First-principles data

Q: What does DFT-PBE give for Al₃La₅Ni₂ (Cmcm, No. 63)?
A: The volume is 25.6 Å³/atom.

Task: estimate the DFT-PBE result for C₅Si₄Ti (P3m1, No. 156).
Answer: electron effective mass m* 1.13 m_e

Task: estimate the PBE+U result for Co₂K₂O₇Sb₂ (C2/m, No. 12).
Answer: lattice constant a 10.05 Å, lattice constant b 5.934 Å, length of lattice vector c 8.338 Å and cell angle beta (conventional cell) 93.70 degrees

Task: estimate the DFT-PBEsol result for IrNi₅Pt₂Si₈ (Pm, No. 6) (+2.4% (001) biaxial strain).
Answer: longest Ni–neighbour distance in the first coordination sphere 2.833 Å and εzz (z normal to the (001) plane) -1.604 %

Q: What does DFT-r2SCAN give for alpha-HNaO (Cmcm, No. 63) (under biaxial strain of +4.5% in the (001) plane, other dimensions fixed)?
A: The mh* (harmonic average over directions) is 1.536 m_e, the energy relative to the unstrained structure is 7.431 meV per atom and the average in-plane stress (tensile positive) is 2.599 GPa.

Q: What does PET-OMat-S (machine-learned potential) give for ordered Zr₀.₂Ti₀.₈N (C2/m, No. 12) (under uniaxial strain of -3% in the [010] direction)?
A: The volume is 10.0 Å³/atom.

Task: estimate the DFT-r2SCAN result for As₄GeHfSn₂ (Cm, No. 8).
Answer: electron effective mass m* 0.65 m_e

Task: estimate the DFT-PBEsol result for CHfNTi (P4/mmm, No. 123).
Answer: lowest q = 0 optical phonon frequency ν_opt (minus sign if imaginary) 226.5 cm-1